Simulation summary

Crystal	Symmetry	Theory	Result	expt.
Ba2Sr2Fe4O9	P4/mmm, No. 123	DFT-r2SCAN	formation energy -2.3 eV/atom	-
Cs2Rb3K4As3	P-3m1, No. 164	r2SCAN+rVV10	magnetic moment 0.0 μB/atom	-
orthorhombic CaMoO3	-	DFT-PBE	formation energy -2.4 eV/atom	formation enthalpy -296 kcal/mol (298 K)
CaBiBr2	R-3m, No. 166	r2SCAN+rVV10	magnetic moment 0.0 μB/atom	-